Calculated properties

interstitial F at the tetragonal WSi2(110)/N-terminated TiN(111) interface, one solute per 0.71 nm² of interface, lattice-matched at 4:9 surface cells with a 0.2° twist, mismatch strain of 1.2% and 0.4% taken up by TiN
functional: r2SCAN
remark: not checked against measurements; an idealized interface, with no sites tried inside the TiN
free-surface segregation energy (interstitial, bulk WSi2 reference, solute on the TiN fracture face, negative = binding): -6.85 eV